DFT results

According to r2SCAN+rVV10, monoclinic K2 Li2 Se4 Th1 (space group C2/m) has an average electron effective mass of 0.91 mₑ.

According to r2SCAN, Y3Pt12Ga (space group P4/mmm) has a plasma energy ħω_p of 3.54 eV, a root-mean-square Fermi velocity of 3.38 ×10⁵ m/s, a ρλ of 15.2 ×10⁻¹⁶ Ω m², a min. plasma freq. of 2.39 eV, an ωp,max of 3.99 eV and a best-axis ρλ of 12.2 ×10⁻¹⁶ Ω m².

According to r2SCAN, YCo2Cu (space group R3m) has a formation enthalpy of -0.08 eV/atom.

At the r2SCAN+U level, triclinic O9 Ti5 (space group P1) shows a single-crystal elastic constant C44 of 81.0 GPa, a single-crystal elastic constant C55 of 80.9 GPa, a single-crystal elastic constant C66 of 99.4 GPa, a single-crystal elastic constant C14 of 7.4 GPa, a single-crystal elastic constant C15 of 9.9 GPa and a single-crystal elastic constant C16 of -35.4 GPa.

According to r2SCAN, La12Rh6In (space group Im-3) has an optical reflectivity R at 450 nm of 49 %, an optical reflectivity R at 550 nm of 54 %, an optical reflectivity R at 633 nm of 56 % and an optical reflectivity R at 650 nm of 57 %.

At the r2SCAN level, orthorhombic Cu6 Sc1 Zr1 (space group Pmm2) shows an optical reflectivity R at 450 nm of 49 %, an optical reflectivity R at 550 nm of 49 %, an optical reflectivity R at 633 nm of 53 % and an optical reflectivity R at 650 nm of 54 %.

At the r2SCAN level, trigonal Mo2 Ru3 V4 (space group P-3m1) shows a mean V Bader volume of 9.8 Å^3, a mean Mo Bader volume of 15.9 Å^3 and a mean Ru Bader volume of 17.8 Å^3.

At the r2SCAN+U+rVV10 level, monoclinic Cl12 Mn5 Sn1 (space group C2/m) shows a mean Mn Bader volume of 11.4 Å^3, a mean Sn Bader volume of 21.2 Å^3 and a mean Cl Bader volume of 29.2 Å^3.